First-principles data

Crystal; Case; Theory; Remark; ¹⁷O quadrupole coupling C_Q (eQV_zz/h) [MHz]; EFG asymmetry parameter η
amorphous InGaZnO4 of low density (5.24 g/cm³); O atom (bonded to 1 In and 2 Zn at 1.89 to 2.08 Å), defect-free, quenched sample 6; r2SCAN; "such values missed their lab check; a learned potential made the glass"; 5.29; 0.44